formula, space group, system, theory, remark, result, experimental value
Ba2CuO3 (barium copper oxide), Immm, -, "a search for hops corrected in HSE06 (with a learned potential, which alone relaxed some or all structures)", here with no correction for the supercell's size, "migration barrier for O by vacancies in all three directions, by HSE06 1.93 eV", -
Ge2S8Sc8Th, Cmcm, He(i) center, r²SCAN, -, binding energy of one added He atom -1.51 eV; volume that one added He atom takes up 7.1 Å³; change of the cell's net moment with one He atom added 0.00 μB, -
LaAsS, Pnma, -, r2SCANh, -, net moment 0.00 μB/atom, -
monteponite (CdO), -, -, r²SCAN, -, energy of formation -1.26 eV/atom, "formation enthalpy -61.7 kcal/mol (monteponite, 298 K)"